Simulation summary

compound  system  theory  remark  free energy difference at 25 °C between the two points that fix the ωB97M-V barrier (upper minus lower) [kJ/mol]
the aqueous cleavage of the Si-C bond of Si(OH)3-CH2NH2 (a cluster model of a low-k film, as made or after a plasma) by OH⁻  3 further explicit waters, etchant at 1 mol/L, associative path  B3LYP-D4/C-PCM  this method missed its lab check  120.8